First-principles data

α-aluminum oxide (#167), La-on-Al substitution, charge +2, spin 1, about C1 symmetry, nucleus: O with 4 Al at 1.86 to 1.99 Å, 2.57 Å from the atom with the most spin by HSE06 → isotropic ¹⁷O hyperfine coupling a -2.35 MHz, axial ¹⁷O hyperfine coupling b (A∥ = a + 2b) -3.10 MHz, quadrupole coupling eQVzz/h of ¹⁷O 2.04 MHz, field-gradient asymmetry η 0.58, net spin on the atom (in its Voronoi cell) 0.033 electrons, net s spin on the atom (in its PAW sphere) 0.001 electrons
A15 Mo₃Sn (#223) by r2SCAN + SOC (remark: not checked against measurements) → product ρλ of resistivity and mean free path (constant mean free path) 10.0 ×10⁻¹⁶ Ω m²
Mo(NH₂)(CO)₃* → Mo(NH)(CO)₃* + H* on the Mo/N-terminated β-Mo₂N(001) surface by RPBE//rev-vdW-DF2 → activation barrier from the adsorbed reactant 1.21 eV
methylated amorphous SiO2 (a model of SiOCH), with 2.8 Si-CH3 and 1.4 OH per nm², reaction [C4H9O3P]H* + MoCl5 → [C4H9O3P]MoCl4* + HCl at a full inhibitor layer of butylphosphonic acid (bound by BuPO3H2 + OH* → PC4H10O3* + H2O; 0.7 per nm²), 1.45 nm² cell, gas at 10 Pa by transition-state theory on HSE06-D3(BJ)//r2SCAN+rVV10 (remark: not checked against measurements; a chelated product may be lower; one patch of a glass that a learned potential made; the slab may have a lower form; with estimated vibrations) → log10 of the net rate per site in s⁻¹, ignoring competing reactions (250 °C) 3.1, log10 of the net rate per site in s⁻¹, ignoring competing reactions (400 °C) 3.4, log10 of the net rate per site in s⁻¹, ignoring competing reactions (550 °C) 3.0